Calculated properties

[PBE+rVV10L+U] rhombohedral CrSiTe3 (#148), Ga_Si, 1 in 6 (remark: doubtful: the moment doesn't fit the electron count, so bands are partly filled on this k-mesh): total magnetic moment per cell = 18.13 μB, largest on-site spin moment = 3.594 μB
[PBE0] trigonal SnHfS4 (#164), P_S (next to 3 Hf), 1 in 16 (remark: doubtful): total magnetic moment per cell = 0.500 μB, largest on-site spin moment = 0.123 μB
[DFT-LDA] trigonal In2Al3YN6 (#156), O_N (site 1 of 6), 1 in 24 (remark: doubtful): total magnetic moment per cell = 0.001 μB, largest on-site spin moment = 0.000 μB
[GGA-PBEsol] tetragonal ordered Ga0.5Al0.5P (#115), Ga_P^{0}, 32-atom cell (remark: doubtful: the moment doesn't fit the electron count, so bands are partly filled on this k-mesh): total magnetic moment per cell = 0.888 μB, largest on-site spin moment = 0.162 μB
[GGA-PBE] monoclinic GeSi2O6 (#5), Al_Ge, 16.7% Al: total magnetic moment per cell = 1 μB, largest on-site spin moment = 0.152 μB
[r2SCAN meta-GGA] calcite-type AlBO3, Pb_Al, 1 in 8: total magnetic moment per cell = 1 μB, largest on-site spin moment = 0.321 μB
[PBE+D3] tetragonal Al2AsPO8 (#82), Hg_Al, 1 in 4 (remark: doubtful): total magnetic moment per cell = 0.000 μB, largest on-site spin moment = 0.000 μB
[r2SCAN meta-GGA] ScGaAl2N4 (Pm), Zr substituting for Sc, under +3% of biaxial strain in the (010) plane ({11-20} on the underlying hexagonal axes), 1 in 4: total magnetic moment per cell = 1 μB, largest on-site spin moment = 0.176 μB